1. chalcopyrite BeGeN2: RPA@r²SCAN enthalpy of formation -0.76 eV per atom
2. rhombohedral MgCdZn2Te4 in No. 160: r²SCAN+D3(BJ) enthalpy of formation -0.63 eV per atom
3. trigonal In5AlSb5As in No. 156: DFT (PBEsol) enthalpy of formation -0.08 eV per atom
4. hexagonal NaIF2 in No. 194: HSE06 hybrid DFT enthalpy of formation -1.81 eV per atom
5. NbTiSi in I4/mmm: r2SCAN meta-GGA enthalpy of formation -0.66 eV per atom
6. trigonal Ti3Ta3C4Si2 in No. 156: PET-OMAD-S (machine-learned potential) enthalpy of formation -0.82 eV per atom
7. tetragonal CsRbI2 in No. 123: r2SCAN meta-GGA enthalpy of formation -1.86 eV per atom
8. orthorhombic La2CuAuZn4Ge2 in No. 38: HSE06 hybrid DFT enthalpy of formation -0.58 eV per atom
9. trigonal SrSnTeO6 in No. 149: r2SCAN meta-GGA enthalpy of formation -1.96 eV per atom
10. tetragonal WRu2Si in No. 123: r2SCAN meta-GGA enthalpy of formation -0.36 eV per atom
11. MnCr2Te4 in P-1: AM05 (remark: doubtful: it includes the strain energy of another functional's geometry) enthalpy of formation -0.08 eV per atom
12. tetragonal BeZn2PbTe4 in No. 111: TM enthalpy of formation -0.14 eV per atom
13. tetragonal KMgAgTe2 in No. 119: PET-OMat-S (machine-learned potential) enthalpy of formation -0.77 eV per atom
14. triclinic CsRb3H4Se4 in No. 1: MACE-MPA-0 (machine-learned potential) (remark: doubtful: it relaxed to a cell whose proportions differ from the given one's by over 8%) enthalpy of formation -0.74 eV per atom
15. monoclinic AgBSe2 in No. 9: DFT (PBEsol) enthalpy of formation 0.00 eV per atom
16. hexagonal TiHf4AlC2 in No. 187: r²SCAN+SOC enthalpy of formation -0.66 eV per atom
17. orthorhombic Ca2Mg2Au4AlGa in No. 21: AM05 enthalpy of formation -0.57 eV per atom
18. monoclinic Ca6STeSe4 in No. 12: SOGGA11 (remark: doubtful: it includes the strain energy of another functional's geometry) enthalpy of formation -1.88 eV per atom
19. hexagonal NbAuAl in No. 194: DFT (PBEsol) enthalpy of formation -0.32 eV per atom
20. La2PtGe3 in Imm2: BLYP (remark: doubtful: it includes the strain energy of another functional's geometry) enthalpy of formation -0.81 eV per atom
21. Cu2HgSnS2Se2 in C2: DFT-LDA enthalpy of formation -0.33 eV per atom
22. tetragonal MgZn2SSe2 in No. 119: PET-OMAD-S (machine-learned potential) enthalpy of formation -0.88 eV per atom
23. cubic K2SnH6 in No. 225: RPA@r²SCAN enthalpy of formation -0.02 eV per atom
24. tetragonal Sr2Ag in No. 140: rev-vdW-DF2 (remark: doubtful: it includes the strain energy of another functional's geometry) enthalpy of formation -0.20 eV per atom